First-principles data

1. amorphous form of Ga2O3, O atom (bonded to 3 Ga; 3.83 Å from the defect) at interstitial H (charge -1; as H on metal; nearest metals Ga at 1.6 Å, Ga at 2.0 Å, Ga at 2.7 Å, Ga at 2.8 Å and Ga at 3.2 Å): r2SCAN (remark: not checked against measurements; a learned potential made the glass; usually not the lowest form at this charge; without the cell's charged background, about 0.2 eV higher per unit of positive charge; with the core hole its sign may differ) initial-state O 1s core-level binding energy shift relative to the O average in the defect-free film 0.16 eV, O 1s binding energy shift without final-state effects, relative to the same atom in the absence of the defect -0.15 eV
2. the gas-phase reaction Te(OiPr)2 → Te(OiPr) + OiPr: ωB97M-V//PBE0-D3(BJ) (remark: not checked against measurements) bond dissociation enthalpy at 298 K 239.7 kJ mol⁻¹, ΔGr at 298 K and 1 bar 181 kJ mol⁻¹, ΔGr at 500 K and 1 bar 138 kJ mol⁻¹, ΔGr at 700 K and 1 bar 97 kJ mol⁻¹
3. δ-WC: PBEsol + Boltzmann transport with electron-phonon scattering (remark: the same calculation in r2SCAN missed its lab check) phonon-limited electrical resistivity along a at 295 K 10.7 μΩ cm, ρc(295 K), phonon-limited 10.9 μΩ cm, 295 K lattice-scattering resistivity ρph (harmonic mean over the three principal axes) 10.8 μΩ cm, electron mean free path λ at 295 K, from the ρλ product and the phonon-limited resistivity 23.0 nm
4. clean W(110) surface, reaction [C5H7O2]* + AlMe2(OiPr) → Me* + [C5H7O2]AlMe(OiPr)* (AlMe2(OiPr) = isopropoxodimethylaluminium) at a full inhibitor layer of acetylacetone (enol) (bound by Hacac → C5H7O2* + ½ H2; 2.7 per nm²), 1.48 nm² slab cell, gas phase at 10 Pa: transition-state theory on r2SCAN+rVV10 (remark: not checked against measurements; from a constrained structure, not a true saddle; with estimated vibrations) Arrhenius activation energy referenced to the adsorbed state at 250 °C 0.77 eV, log10 of the prefactor of the reaction from the adsorbed state in s⁻¹ at 250 °C 10.7, log k (base 10, k in s⁻¹) for the surface reaction from the adsorbed state at 250 °C 3.3, log kb (base 10, backward reaction, s⁻¹) at 250 °C 3.5, base-10 logarithm of the per-site forward rate in s⁻¹ at 250 °C, assuming no reverse reaction -5.3
5. the second transition state in the aqueous cleavage of the B-N bond of B(OH)2-NHSiH3 (a cluster model of SiBN) by HF with H3O⁺, 3 further explicit waters, etchant at 1 mol/L, its parts already together, associative path; at this point: B-N breaks: ωB97M-V/SMD//B3LYP-D4 Wiberg bond order (WBO) of the boron–nitrogen bond to the leaving group 0.16, q_IAO(central B) 1.02 e, IAO-derived partial atomic charge on the N being displaced -0.97 e
6. gas-phase abstraction pathway from NiCl2 + H to NiCl + HCl: CCSD(T)//ωB97X-D3(BJ) (remark: the same calculation in ωB97M-V missed its lab check on activation energies; the saddle lies below the separated products; its basis overbinds saddles with such heavy atoms, so the barrier is probably too low) ΔH‡ (298 K, doublet path, vs. separated reactants) -164.8 kJ mol⁻¹
7. 4H-SiC, N_i–P_Si center, 4H polytype, charge state 0, point group Cs: HSE06 at r2SCAN's lattice N-C bond distance at the defect site 1.415 Å, P-N bond distance at the defect site 1.567 Å
8. AlSb, point defect Zn_Al, charge state -1: PBEsol Zn–Sb distance to the 4 nearest Sb neighbors 2.62 Å, Zn–Sb stretching force constant for the 4 nearest Sb neighbors 4.1 eV/Å²
9. ZnO, V_Zn–Sn_Zn center, charge +2, spin 1, about Cs symmetry, nucleus: Zn with 4 O at 1.97 to 1.98 Å, 3.55 Å from the atom with the most spin, mean of 2 alike: r2SCAN on HSE06 geometries CQ(⁶⁷Zn) -0.85 MHz, net unpaired spin inside the atomic Voronoi polyhedron 0.002 electrons
10. dissociation of an isolated SiH(NH2)2 molecule into Si(NH2)2 and H⁻ upon capture of a free electron: B2GP-PLYP-D3(BJ)//ωB97X-D3(BJ) (remark: not checked against measurements) thermochemical threshold at 0 K 1.18 eV
11. GaF3(s) (R-3c), etch reaction GaF3(s) + 2 HCl(g) → GaFCl2(g) + 2 HF(g): r2SCAN+rVV10 overall reaction energy, normalized per atom removed 2.13 eV
12. MgAl2O4 spinel, point defect As_i: HSE06 (remark: a lower state may be missing; an unsure finite-size correction; the host's gap may be too narrow; this method missed its lab check) (5+/3+) CTL above the VBM 1.81 eV, (5+/3+) CTL below the CBM 5.38 eV